CdMgS2 (No. 115) by HSE06+D3 -> theoretical minimum direct band gap 3.29 eV, ρ 3.61 g cm⁻³, signed distance to the hull of all other phases (positive above) 60 meV atom⁻¹
HfNI (Pmmn) by DD-r2SCANH with spin-orbit coupling -> theoretical bandgap energy 3.02 eV
B2Co4ScSi2Y (No. 123) by linear response in PBEsol -> electron-phonon coupling strength 0.27
In4Se3S (R3m) by r2SCAN+rVV10 -> ρ 5.27 g cm⁻³, signed distance to the hull of all other phases (positive above) 5 meV atom⁻¹, energy of cohesion 3.38 eV atom⁻¹
H3LiMoN2 (No. 187) by HSE -> theoretical minimum direct band gap 2.38 eV
CaLiN (No. 131) by r²SCAN -> Fröhlich electron–LO-phonon coupling constant α for the conduction band 0.94, binding energy of the large electron polaron 57.1 meV, hole Fröhlich coupling constant α 1.49, E_b of the large hole polaron 90.7 meV, clamped-ion dielectric constant ε_∞ for polaron modeling 5.48, static dielectric constant used in the polaron calculation 14.9
CaCo2O4 (No. 10) by r²SCAN -> formation energy -1.87 eV atom⁻¹
AlLiMg2Te4 (No. 82) by HSE -> theoretical minimum direct band gap 3.06 eV
Al2CaSe4 (No. 166), temperature: 300, bands: hse06, carriers: holes, doping: 19 by strained cells' levels (r2SCAN, without spin-orbit coupling) -> hole deformation potential Ξ_h 2.0 eV
Ga2HgO4 (No. 227) by HSE -> theoretical minimum direct band gap 2.22 eV, ρ 8.20 g cm⁻³, signed distance to the hull of all other phases (positive above) 44 meV atom⁻¹
MnP-type molybdenum monoarsenide by GGA-PBE -> net magnetic moment μ 0.00 μB per atom
BaBeLa2O5 (No. 140) by r²SCAN -> net magnetic moment μ 0.00 μB per atom